Within r2SCAN, the (0001) facet of LiGdZn2Ge2 (P6_3/mmc) is found to have a specific surface energy of 0.64 J m⁻².